Computed values

When RbYZnS3 (Cmcm) is calculated with r2SCAN+rVV10, the formation energy is -1.77 eV per atom.
When NbNi6Sb (P-6m2) is calculated with r²SCAN, the formation energy is -0.12 eV per atom.
When NiOsBe2 (Fm-3m) is calculated with r²SCAN, the formation energy is -0.22 eV per atom.
When BaPbHf2O6 (Imm2) is calculated with HSE, the formation energy is -3.01 eV per atom.
When CaY2Te4 (P2/m) is calculated with r2SCAN+rVV10, the formation energy is -1.74 eV per atom.
When Rh2B3 (P6_3/mmc) is calculated with r²SCAN, the formation energy is -0.15 eV per atom.
When LaMgRh2 (Fm-3m) is calculated with r²SCAN, the formation energy is -0.54 eV per atom.
We ran r2SCAN+rVV10 on Ca2O(OH)2 (R-3m) and found that its formation energy is -2.39 eV per atom.